[DFT (r2SCAN)] a-InGaZnO4, O atom (of a hydroxyl; neighbours Ga at 1.88 Å (which has 4 O), Ga at 2.06 Å (6 O), In at 2.57 Å (6 O); H at 1.015 Å; 1.01 Å from the defect) at interstitial H (charge -1; as a hydroxyl; nearest metals Ga at 2.4 Å, Ga at 2.5 Å, Ga at 2.7 Å, In at 2.8 Å and Ga at 2.9 Å) (remark: not checked against measurements; a learned potential made the glass; it may ionize in a larger cell; metals trap two of the electrons, and in HSE06 such forms are almost never as stable as charge +1; without the cell's charged background, about 0.2 eV higher per unit of positive charge; with the core hole its sign may differ): initial-state O 1s core-level shift (CLS) from the mean O binding energy in the defect-free film = 0.86 eV, change in the atom's initial-state O 1s binding energy on introducing the defect = 1.42 eV